First-principles data

Calculations on In1 Nb1 S2 [P-6m2] with phonons alone in PBEsol, at 300 K yield an electron MFP at 300 K of 7.2 nm.

Calculations on SrMgAl [Imma] with r²SCAN yield a shear modulus of 27 GPa and an elastic modulus of 66 GPa.

Calculations on the (131) face of C6 Hf5 Nb1 [C2/m] with r²SCAN yield a surface energy σ of 1.77 J/m².

Calculations on rubidium trifluoromethoxide [P21/c] with the Bethe-Salpeter equation for an X-ray absorption spectrum (on r2SCAN's bands) yield a BSE-calculated cross-section σ at the first peak of the carbon K-edge NEXAFS spectrum of 21.1 Mb.

Calculations on Ni1 Ra1 S2 [Cmcm] (wavelength: 430, thickness: 400, diameter: 20, bias: 0.8, gap: HSE06, bands: semilocal, electron mobility: 26) with a photodiode's simulation (drift-diffusion from r2SCAN+U and HSE06, with an input set by hand) (remark: with an input set by hand) yield a photodiode cut-off frequency of 9.20 GHz, a quantum efficiency η at λ = 430 nm of 100 %, an efficiency-bandwidth product of 9.16 GHz and a saturation current density J_sat of 1831.3 A/cm².

With HSE, we obtain for monoclinic indium germanate a calculated minimum direct energy gap of 3.86 eV. In experiments on it, the band gap is 4.43 eV.

Calculations on Mn3SnC [Pm-3m] with r2SCAN, from the optical spectrum yield a free-carrier plasma energy of 2.54 eV.

Calculations on C1 S4 Sc5 [I4/m] with phonons alone in r2SCAN, at 300 K yield a r2SCAN electron mean free path at 300 K of 5.8 nm.

With Meep, on r2SCAN with the gap of HSE06, we obtain for SmGa3(BO3)4 [R32] a wire-grid polarizer extinction ratio at 193 nm of -0.1 dB and an optical transmission through the wire-grid polarizer (WGP) at 193 nm of 96 %.

With r2SCAN+U+rVV10, we obtain for Br8 Mn3 Rb2 [R-3m] a volume per atom of 32.8 Å³ per atom.

Calculations on N4 Nb1 Ti4 [I4/m] with r²SCAN yield a resistivity ρ at 300 K of 38.8 μΩ-cm.

With r²SCAN, we obtain for Hf1 La1 Pd6 [Fm-3m] a magnetic moment per atom of 0.00 μB per atom.

Calculations on Mg1 S3 Sc2 [I4/mmm] with r²SCAN yield a heat of formation of -1.94 eV atom⁻¹.

With r²SCAN, we obtain for Ge1 Hg2 P4 Si1 [I-4] a heat of formation of -0.07 eV atom⁻¹.

With r²SCAN, we obtain for NiAs-type TiAs [P63/mmc] a volume per atom of 17.6 Å³ per atom.

Calculations on Hf3 Si1 [P42/n] with r²SCAN yield a spectral width of the hyperbolic region of 0.00 eV, a CIELAB chroma of 5, a lightness index L* of 77, a red–green coordinate a* of 0.00, a yellowness (b*) of 5 and a lowest plasma energy E_p over electric-field directions of 1.30 eV.